{"compound": "Sr₂RhPt₃Si₄", "space_group": "P4̄m2, tetragonal", "system": "neutral V_Pt center (4-fold site), simulation box of 30 atoms", "method": "BEEF-vdW", "density of states within about 0.4 eV of the Fermi level [states/eV per atom]": 0.490}
{"compound": "YNbAsO", "space_group": "P4/nmm", "system": "neutral Y-on-Nb antisite, 32-atom cell", "method": "DFT (r2SCAN)", "density of states within about 0.4 eV of the Fermi level [states/eV per atom]": 0.397}
{"compound": "Ti₁₂In₃Sn", "space_group": "Pmmm, orthorhombic", "method": "DFT-LDA", "density of states within about 0.4 eV of the Fermi level [states/eV per atom]": 1.473}
{"compound": "Ba₂InTe₄", "space_group": "P2₁/m, monoclinic", "method": "SCAN+rVV10", "density of states within about 0.4 eV of the Fermi level [states/eV per atom]": 0.074}